Calculated properties

DFT (PBEsol) run on MgFeO2 [R-3m], (11-20) surface, 7.4 Å film finished: density of electronic states g(E) within roughly 0.2 eV on either side of the Fermi level = 0.360 states/eV per atom, spin polarisation near the Fermi level = -96.34 %, largest on-site spin moment = 3.613 μB
DFT-LDA run on (110)-oriented cubic Mo surface [#229], 13.2 Å thin film finished: density of electronic states g(E) within roughly 0.2 eV on either side of the Fermi level = 0.831 states/eV per atom
DFT (PBE) run on hexagonal Ge3C [#187] (remark: doubtful) finished: density of electronic states g(E) within roughly 0.2 eV on either side of the Fermi level = 0.256 states/eV per atom
DFT (PBEsol) run on (001)-oriented orthorhombic Ba2CuO3 surface [#71], 19.4 Å thin film (remark: doubtful) finished: density of electronic states g(E) within roughly 0.2 eV on either side of the Fermi level = 0.112 states/eV per atom
DFT (PBEsol) run on TiNbRu2 [Fm-3m], (110) surface, 8.7 Å film finished: density of electronic states g(E) within roughly 0.2 eV on either side of the Fermi level = 0.717 states/eV per atom
DFT (PBE) run on (100)-oriented monoclinic ordered W0.6Mo0.4 surface [#12], 6.4 Å thin film finished: density of electronic states g(E) within roughly 0.2 eV on either side of the Fermi level = 0.975 states/eV per atom
DFT (PBE) run on Pt3Au2Cu, (100)-oriented slab, thickness ≈ 9 Å, indices referred to the ordered cell (remark: doubtful) finished: density of electronic states g(E) within roughly 0.2 eV on either side of the Fermi level = 0.708 states/eV per atom
DFT (PBEsol) run on (010)-oriented orthorhombic ordered W0.2Mo0.8 surface [#69], 6.7 Å thin film finished: density of electronic states g(E) within roughly 0.2 eV on either side of the Fermi level = 0.910 states/eV per atom
DFT (PBE) run on (010)-oriented orthorhombic ordered TaAs0.5P0.5 surface [#44], 8.5 Å thin film finished: density of electronic states g(E) within roughly 0.2 eV on either side of the Fermi level = 0.660 states/eV per atom
RPBE run on (111)-oriented antifluorite Be2B surface, 13.2 Å thin film finished: density of electronic states g(E) within roughly 0.2 eV on either side of the Fermi level = 0.383 states/eV per atom
DFT-LDA run on (10-11)-oriented rhombohedral Mo2N surface [#166], 9.8 Å thin film finished: density of electronic states g(E) within roughly 0.2 eV on either side of the Fermi level = 0.651 states/eV per atom
DFT (PBE) run on (010)-oriented α-Ga surface, 3.9 Å thin film (remark: doubtful) finished: density of electronic states g(E) within roughly 0.2 eV on either side of the Fermi level = 0.369 states/eV per atom
DFT (PBE) run on Ag, (001)-oriented slab, approximately 10 Å thick finished: density of electronic states g(E) within roughly 0.2 eV on either side of the Fermi level = 0.261 states/eV per atom
r2SCAN meta-GGA run on V2AlC MAX phase [#194] finished: density of electronic states g(E) within roughly 0.2 eV on either side of the Fermi level = 0.543 states/eV per atom
PBE+D3(BJ) run on rhombohedral TaSSe [#160], two-dimensional crystal, 3 ML finished: density of electronic states g(E) within roughly 0.2 eV on either side of the Fermi level = 0.760 states/eV per atom
rev-vdW-DF2 run on (110)-oriented NaCl-type InP surface, 9.8 Å thin film finished: density of electronic states g(E) within roughly 0.2 eV on either side of the Fermi level = 0.556 states/eV per atom
PBE+D3(BJ) run on trigonal VS2 [#164] finished: density of electronic states g(E) within roughly 0.2 eV on either side of the Fermi level = 0.696 states/eV per atom, average v_F = 3.363 10⁵ m/s
DFT (PBE) run on La2NiSi3 [P-6m2], (11-20) surface, 4.0 Å film finished: density of electronic states g(E) within roughly 0.2 eV on either side of the Fermi level = 0.773 states/eV per atom
DFT (PBEsol) run on (010)-oriented orthorhombic ZnAuGe2 surface [#31], 13.0 Å thin film finished: density of electronic states g(E) within roughly 0.2 eV on either side of the Fermi level = 0.331 states/eV per atom
DFT (PBEsol) run on orthorhombic ZrNiSi2 [#31] finished: density of electronic states g(E) within roughly 0.2 eV on either side of the Fermi level = 0.293 states/eV per atom
DFT (PBE) run on (100)-oriented monoclinic Fe2Co5 surface [#12], 11.8 Å thin film finished: density of electronic states g(E) within roughly 0.2 eV on either side of the Fermi level = 1.109 states/eV per atom, spin polarisation near the Fermi level = -72.21 %, largest on-site spin moment = 2.916 μB
DFT-LDA run on (010)-oriented orthorhombic NaCd surface [#59], 13.1 Å thin film (remark: doubtful) finished: density of electronic states g(E) within roughly 0.2 eV on either side of the Fermi level = 0.232 states/eV per atom
DFT (PBEsol) run on (11-20)-oriented hexagonal RhCo surface [#187], 7.8 Å thin film finished: density of electronic states g(E) within roughly 0.2 eV on either side of the Fermi level = 1.538 states/eV per atom, spin polarisation near the Fermi level = -25.39 %, largest on-site spin moment = 2.000 μB
DFT-LDA run on AgCu [P4/nmm] finished: density of electronic states g(E) within roughly 0.2 eV on either side of the Fermi level = 0.281 states/eV per atom, average v_F = 10.77 10⁵ m/s